{"compound": "TaNi2Pd", "space_group": "I4/mmm", "system": "(1 1 2)-oriented surface, slab: large", "method": "BEEF-vdW, on RPBE's structures", "energy of adsorption E_ad of carbon at the BEEF-vdW level [eV]": 1.94, "energy of adsorption E_ad of oxygen at the BEEF-vdW level [eV]": -1.35, "E_ads(C) − E_ads(O) (BEEF-vdW) [eV]": 3.28}
{"compound": "Ni12In10SnBi3", "space_group": "R3m", "system": "(0001)-oriented surface, slab: large", "method": "BEEF-vdW, on RPBE's structures", "energy of adsorption E_ad of carbon at the BEEF-vdW level [eV]": 2.97, "CH3 adsorption energy (BEEF-vdW) [eV]": 0.99, "carbon adsorption energy minus CH3 adsorption energy calculated with the BEEF-vdW functional [eV]": 1.98}